Computed values

1. Hg2WO4 (Pc), (10-1) surface: r²SCAN (remark: may be polar) surface energy 0.7 J/m²
2. Zr3TiPt2N (Fd-3m), (100) surface: r²SCAN surface energy 2.3 J/m²
3. ScInGa2S6 (P31), (11-20) surface: r²SCAN surface energy 0.5 J/m²
4. Lu2CN (P4/mmm), (110) surface: r²SCAN surface energy 1.3 J/m²
5. Sb2SeS2 (R3m), (0001) surface: r2SCAN+rVV10 surface energy 0.2 J/m²
6. Bi2SeS2 (R3m), (11-20) surface: r2SCAN+rVV10 surface energy 0.6 J/m²
7. ScZr2Rh2PtIn3 (Amm2), (111) surface: DFT-LDA surface energy 1.6 J/m²
8. BeZnSnGeAs4 (I-4), (101) surface: r²SCAN (remark: may be polar) surface energy 0.9 J/m²
9. CsBr2Cl5 (P-1), (010) surface: r2SCAN+rVV10 surface energy 0.1 J/m²
10. La2Bi2Ti3O12 (Aea2), (131) surface: r²SCAN surface energy 1.1 J/m²
11. Sc2Sb3Te (P4mm), (101) surface: r²SCAN surface energy 0.5 J/m²
12. Y7Ta3O18 (P-1), (010) surface: r²SCAN (remark: may be polar) surface energy 1.5 J/m²
13. NaLa2BiSeS (R3m), (0001) surface: r2SCAN+rVV10 (remark: may be polar) surface energy 0.6 J/m²
14. ScNbO4 (scandium orthoniobate) (Pnc2), (001) surface: r²SCAN surface energy 1.0 J/m²
15. Ba9La2Ti12O36 (Cm), (22-1) surface: r²SCAN surface energy 1.0 J/m²
16. Cs3Bi2V2O8(AsO4) (C2/c), (010) surface: GGA-PBEsol surface energy 0.3 J/m²
17. WRuSi (Pnma), (012) surface: r²SCAN surface energy 2.5 J/m²
18. MoO3 (molybdic anhydride) (Pc), (001) surface: r²SCAN surface energy 0.3 J/m²
19. Au3SbS3 (R3c), (40-41) surface: r²SCAN (remark: may be polar) surface energy 0.4 J/m²
20. Sc3Pt2AuSnSb2 (P3m1), (11-21) surface: r²SCAN (remark: may be polar) surface energy 1.4 J/m²
21. InAs2Se6 (C2/c), (11-2) surface: r2SCAN+rVV10 surface energy 0.2 J/m²
22. Na2LiTaNb2O6 (P3m1), (10-10) surface: r²SCAN (remark: may be polar) surface energy 1.7 J/m²
23. RbNb3Se3 (P21/m), (10-1) surface: r²SCAN surface energy 0.1 J/m²
24. Ag3Au3Ge10P12 (R3m), (10-11) surface: r2SCAN+rVV10 surface energy 0.8 J/m²